First-principles data

## LiInW2O8 (C2/c)
r²SCAN results
modulus of rigidity (G): 52 GPa
modulus of elasticity in tension: 133 GPa

## (12-32) Lu$_2$Rh$_3$Ge surface (R-3m)
r²SCAN results
surface formation energy: 1.75 J m⁻²

## AgGa$_5$Se$_8$ (P-42m)
r2SCAN+rVV10 results
bulk modulus K: 43 GPa

## Cu3VTe4 (P-43m), Ni on Cu's site
the study of a defect (r2SCAN, against HSE06's band edges) results
defect formation energy E$_f$ (E$_F$ at midgap, most favorable chemical potentials): 0.30 eV

## PTe16Se7O56 (Cm), (22-1) surface
r2SCAN+rVV10 results
surface formation energy: 0.45 J m⁻²

## BaPt$_2$Bi$_2$ (P2$_1$/m)
r²SCAN results
average vacancy-set energy: 0.76 eV

## Y$_5$CuPb$_3$ (P6$_3$/mcm)
r2SCAN+rVV10 results
cell volume per atom: 26.7 Å^3/atom

## (110) Na$_{15}$Sn$_4$ surface (I-43d)
r²SCAN results
remark: on the second side of (110), with the saddle 0.58 eV below the gas
ΔE‡_diss from H$_2$O(g) (r²SCAN): 0.00 eV

## Y2FeCrO6 (P21/c)
HSE06 results
theoretical energy band gap: 3.05 eV

## In$_4$Sb$_2$Se$_9$ (P2$_1$/m)
HSE06+D3 results
enthalpy of formation: -0.52 eV/atom

## Ta5Nb2W5 (C2/m), slab: large
RPBE results
F adsorption energy (RPBE): -1.448 eV

## Nb$_2$CS$_2$ (R-3m)
r2SCAN+D4 results
enthalpy of formation: -1.05 eV/atom